Simulation summary

HSE06 predicts that Li on Ga's site next to Ti on Ga's site in β-Ga2O3 (space group C2/m) (charge +2, spin 3/2, on the Ga site with 4 O at a mean 1.84 Å and the Ga site with 6 O at a mean 2.00 Å, about Cs symmetry, nucleus: Ga with 6 O at 1.93 to 2.05 Å, 2.03 Å from the atom with the most spin, mean of 2 alike) (remark: the ground state is unsure) has a C_Q(⁶⁹Ga) of 13.1 MHz, an EFG asymmetry parameter η of 0.66, a net spin within the atom's Voronoi cell of -0.007 electrons, a s-orbital spin population in the atom's PAW sphere of -0.004 electrons and a p-projected spin magnetization within the atom's PAW sphere of -0.007 electrons. DD-PBE0 on HSE06 geometries gives Cd on Ga's site next to interstitial Ga in wurtzite GaN (space group P63mc) (charge +1, spin 1/2, about Cs symmetry, nucleus: Ga with 3 N at 1.93 to 2.02 Å, 1 Cd at 2.43 Å and 5 Ga at 2.46 to 2.60 Å, part of the defect and with the most spin) (remark: this charge is never the stable one) a C_Q(⁶⁹Ga) of -20.5 MHz and a net spin within the atom's Voronoi cell of 0.317 electrons. HSE06 predicts that the Ga-Nb pair (Ga_Zr–Nb_Zr) in monoclinic ZrO₂ (charge +1, spin 1/2, about C1 symmetry, nucleus: Ga with 6 O at 1.91 to 2.15 Å, part of the defect, 2.15 Å from the atom with the most spin) (remark: a lower, rearranged state exists) has a C_Q(⁶⁹Ga) of 22.2 MHz, an EFG asymmetry parameter η of 0.77, a net spin within the atom's Voronoi cell of -0.007 electrons, a s-orbital spin population in the atom's PAW sphere of -0.003 electrons, a p-projected spin magnetization within the atom's PAW sphere of -0.005 electrons and a N_d↑ − N_d↓ in the atom's PAW sphere of -0.001 electrons.